Computed values

Task: estimate the r2SCANh result for IrO9Ta3 [P6_322].
Answer: computed E_g 3.2 eV